Simulation summary

Formula	Space group	Functional	Result
Cu2MgO4	#88	r2SCAN with spin–orbit coupling	valence-band spin-splitting energy 0.00 meV; spin-splitting coefficient αVB 0.00 eV Å; spin-orbit-induced spin splitting in the conduction band 0.00 meV; conduction-band spin-splitting coefficient α 0.00 eV Å
Ba2Ge	#62	r2SCAN with spin–orbit coupling	valence-band spin-splitting energy 0.00 meV; spin-splitting coefficient αVB 0.00 eV Å; spin-orbit-induced spin splitting in the conduction band 0.00 meV; conduction-band spin-splitting coefficient α 0.00 eV Å
KTl2NbO4	#31	r2SCAN with spin–orbit coupling	valence-band spin-splitting energy 0.00 meV; spin-orbit-induced spin splitting in the conduction band 0.00 meV
BaTiO3	C2/m	r2SCAN with spin–orbit coupling	valence-band spin-splitting energy 0.00 meV; spin-splitting coefficient αVB 0.00 eV Å; spin-orbit-induced spin splitting in the conduction band 0.00 meV; conduction-band spin-splitting coefficient α 0.00 eV Å
C14H8N2O6U	P-1	r2SCAN with spin–orbit coupling	valence-band spin-splitting energy 0.00 meV; spin-splitting coefficient αVB 0.00 eV Å; spin-orbit-induced spin splitting in the conduction band 0.00 meV; conduction-band spin-splitting coefficient α 0.00 eV Å
PtSbP	P213	r2SCAN with spin–orbit coupling	valence-band spin-splitting energy 120 meV; spin-orbit-induced spin splitting in the conduction band 6 meV
AsOF3	#1	r2SCAN with spin–orbit coupling	valence-band spin-splitting energy 0.00 meV; spin-orbit-induced spin splitting in the conduction band 0.00 meV
BaGaAlSe4	#125	r2SCAN with spin–orbit coupling	valence-band spin-splitting energy 0.00 meV; spin-splitting coefficient αVB 0.00 eV Å; spin-orbit-induced spin splitting in the conduction band 0.00 meV; conduction-band spin-splitting coefficient α 0.00 eV Å